Q: What does DFT-PBE give for Ba4PdO6 [R-3c] (+1.6% biaxial strain in the (10-10) plane) (remark: doubtful)?
A: The electron effective mass is 2.31 m_e.

Task: estimate the DFT (LDA) result for matlockite-type SrFBr [P4/nmm] (+1.8% shear strain between [001] and [110]).
Answer: electron effective mass 0.50 m_e

Q: What does DFT (r2SCAN) give for trigonal AlGa2N3 [P3m1] (+1% biaxial strain in the (0001) plane)?
A: The electron effective mass is 0.21 m_e.

Q: What does DFT-PBEsol give for hexagonal Ca4KAsO3 [P-6m2] (-3% biaxial strain in the (10-10) plane)?
A: The electron effective mass is 0.38 m_e.

Task: estimate the DFT (LDA) result for cubic SnTi2BaO6 [Fm-3m] (remark: doubtful).
Answer: electron effective mass 0.59 m_e

Q: What does DFT (r2SCAN) give for monoclinic Y2LiNaSe4 [Cm] (on the lattice of NaLiY2S4)?
A: The electron effective mass is 0.39 m_e.

Task: estimate the PBE+U result for rhombohedral Fe3GaO6 [R3] (remark: doubtful).
Answer: electron effective mass 3.48 m_e

Q: What does DFT-PBE give for Sc2GaAl2N5 [C2/m]?
A: The electron effective mass is 0.47 m_e.

Task: estimate the revPBE+D3(BJ) result for monoclinic AlGa2BAs4 [Pm] (+0.75% uniaxial strain along [100]).
Answer: electron effective mass 0.20 m_e

Q: What does PBE+D3(BJ) give for rhombohedral Zn5SSe4 [R3m] (+1% biaxial strain in the (0001) plane)?
A: The electron effective mass is 0.11 m_e.

Task: estimate the DFT-PBEsol result for tetragonal Pb2LuSbO6 [P4/mmm].
Answer: electron effective mass 0.38 m_e

Q: What does GFN1-xTB (tight binding) give for GeSi5N8 [Pm]?
A: The electron effective mass is 0.88 m_e.

Q: What does DFT-PBE give for monoclinic Al2Ga3InP6 [Cm] (+2.4% biaxial strain in the (100) plane, other dimensions held)?
A: The electron effective mass is 0.11 m_e.

Q: What does PBEsol+D3 give for monoclinic ZnMgBr4 [P2/m]?
A: The electron effective mass is 0.33 m_e.

Task: estimate the rev-vdW-DF2 result for Al2PCl [P-6m2].
Answer: electron effective mass 0.50 m_e

Q: What does DFT-PBE give for tetragonal HfZrPb2O6 [P4mm] (+0.5% biaxial strain in the (001) plane)?
A: The electron effective mass is 0.33 m_e.

Q: What does DFT-PBE give for Lu2CdSe4 [Fd-3m]?
A: The electron effective mass is 0.13 m_e.

Task: estimate the DFT (r2SCAN) result for cubic PbRbBr3 (on the lattice of CsPbBr3).
Answer: electron effective mass 0.23 m_e

Q: What does DFT-PBEsol give for tetragonal SnZrTi2O8 [I-4] (+2.4% uniaxial strain along [001], other dimensions held)?
A: The electron effective mass is 1.18 m_e.

Task: estimate the rev-vdW-DF2 result for monoclinic Mo3WS3Te5 [Pm] (-0.8% biaxial strain in the (001) plane) (remark: doubtful).
Answer: electron effective mass 0.59 m_e

Q: What does r²SCAN+D3(BJ) give for triclinic In4SeS3 [P1] (+1.5% biaxial strain in the (001) plane, other dimensions held)?
A: The electron effective mass is 0.30 m_e.

Task: estimate the DFT-PBE result for a 2D form of CdSnSe2.
Answer: electron effective mass 0.32 m_e

Q: What does DFT-PBE give for trigonal HfGe2SiO8 [P3]?
A: The electron effective mass is 0.71 m_e.

Task: estimate the DFT-PBEsol result for orthorhombic Ga2InP2As [Imm2].
Answer: electron effective mass 0.06 m_e

Q: What does GLLB-SC give for monoclinic GaSc2YN4 [Cm]?
A: The electron effective mass is 0.40 m_e.

Task: estimate the DFT-PBEsol result for a 2D form of GaTe (on the lattice of GaSe).
Answer: electron effective mass 0.27 m_e

Q: What does DFT (LDA) give for orthorhombic GaInSc2N4 [Pmm2] (+0.5% biaxial strain in the (001) plane)?
A: The electron effective mass is 0.43 m_e.

Q: What does DFT-PBEsol give for monoclinic SnC3O8 [C2]?
A: The electron effective mass is 0.70 m_e.

Task: estimate the DFT (r2SCAN) result for monoclinic V2NbTaO10 [Pm].
Answer: electron effective mass 1.31 m_e

Measurements on KBr (Fm-3m) find an electron mass of 0.7 m_e (polaron mass, low temperature, cyclotron resonance).
Q: What does DFT (r2SCAN) give for B2 KBr?
A: The electron effective mass is 0.34 m_e.

Q: What does optB88-vdW give for monoclinic Ge4STe3 [Pm] (remark: doubtful)?
A: The electron effective mass is 0.22 m_e.

Experimentally, CdF2 (Fm-3m) has an electron mass of 0.4 m_e.
Task: estimate the DFT (r2SCAN) result for fluorite CdF2 [Fm-3m].
Answer: electron effective mass 0.39 m_e